First-principles data

sphalerite (zinc monosulfide), Ta at the Zn position by DD-RSH-CAM (remark: spin-orbit coupling matters here, and is left out; less sure for a partly filled d or f shell) => E(3+/2+) - E$_{VBM}$ 0.96 eV, E$_{CBM}$ - E(3+/2+) 3.13 eV, E(2+/1+) - E$_{VBM}$ 1.57 eV, E$_{CBM}$ - E(2+/1+) 2.53 eV, E(1+/0) - E$_{VBM}$ 3.39 eV, E$_{CBM}$ - E(1+/0) 0.71 eV